Computed values

transition-state theory on rev-vdW-DF2//r2SCAN+rVV10 (no better than guessing on published processes) predicts that the initial uptake of bis(ethylcyclopentadienyl)ruthenium after the inhibitor thiophene (100 Pa; a layer with a one-molecule gap in each cell wherever it stays) on bare Ru(0001) surface versus a methylated amorphous SiO2 surface used to model SiOCH, with 2.8 Si-CH3 and 1.4 OH per nm² (precursor at 10 Pa) (remark: this method missed its lab check on sticking probabilities; first steps on ideal surfaces, not a film's selectivity; one patch of a glass that a learned potential made; the slab may have a lower form; this approach missed its lab check on selectivity; uptake on Ru(0001) may be too high; uptake on SiOCH may be too high) has a log10 of the ratio of the uptake rate on Ru(0001) to that on SiOCH at 250 °C of 16.2 and a log10 of the ratio of the uptake rate on Ru(0001) to that on SiOCH at 350 °C of 12.9.